methyl-functionalized amorphous SiO₂ (model of SiOCH) with 2.8 Si-CH₃/nm² and 1.4 OH/nm², SiH2I2 adsorbed, surface cell area 1.45 nm² | transition-state theory on r2SCAN+rVV10 (remark: not checked against measurements; one patch of a glass that a learned potential made; the slab may have a lower form) | Arrhenius activation energy for molecular desorption (250 °C) 0.45 eV | log10 A (s⁻¹), molecular desorption, 250 °C 17.0 | lg(k_des/s⁻¹), molecular desorption, T = 150 °C 11.6 | lg(k_des/s⁻¹), molecular desorption, T = 250 °C 12.6
a-Si₃N₄ with an areal density of 4.3 per nm² for NH₂ and 4.3 per nm² for NH, (cyclopentadienyl)tris(dimethylamido)hafnium adsorbed on a full inhibitor layer of acetylacetone (enol) (bound by Hacac + NH2* → C5H7O2* + NH3; 3.4 per nm²), less one molecule per cell,, surface cell area 1.16 nm² | transition-state theory on ωB97M-V//r2SCAN+rVV10 (remark: not checked against measurements; one patch of a glass that a learned potential made; the slab has a lower form; with estimated vibrations) | Arrhenius activation energy for molecular desorption (250 °C) 0.94 eV | lg(k_des/s⁻¹), molecular desorption, T = 150 °C 7.8 | lg(k_des/s⁻¹), molecular desorption, T = 250 °C 10.0 | lg(k_des/s⁻¹), molecular desorption, T = 350 °C 11.5